Crystal & Symmetry & Theory & Result \\
\hline
Hf2NiAs2 & P63/mmc & r2SCAN meta-GGA & ρ$_{calc}$ 11.09 g/cm^3; decomposition energy ΔE$_{d}$ (compound minus competing phases) 12 meV atom⁻¹; atomisation energy per atom 5.63 eV/atom; electronic density of states at the Fermi level N(E$_{F}$) 0.13 per eV per atom \\
PbTi$_{2}$SnO$_{6}$ & No. 160 & r2SCAN meta-GGA & heat of formation -2.50 eV/atom \\